Simulation summary

Within a mean-field microkinetic model on rev-vdW-DF2 (worse than guessing on published processes), thermal ALD of Ir on Ir(211) from IrCp(CO)2, then HCOOH (doses: 10 Pa for 2 s then 100 Pa for 10 s, with 5 s purges) (remark: this model missed its lab check; every site acts as a step edge in the model; the precursor already loosens a ligand as it lands; the model has no sink for the precursor's carbon, so any that stays limits growth; no growth of Ir, with solid C favoured; that may be false, as this functional puts deposition too far uphill; a gap in growth may be false, as a full layer can jam in the model) is found to have a net Ir loading per cycle at T = 200 °C of 0.00 atoms/nm² and a net Ir loading per cycle at T = 300 °C of 0.00 atoms/nm².